Computed values

formula  system  functional  remark  work function [eV]  change in work function from the unmodified surface [eV]
aluminum (100) surface, bare before adsorption, with 6.3 × 10¹⁴ F atoms/cm² adsorbed  1.27 nm² supercell  rev-vdW-DF2//r2SCAN+rVV10  a rebuilt layer, which a real surface needn't reach; r2SCAN+rVV10 missed its lab check on level shifts  5.34  0.90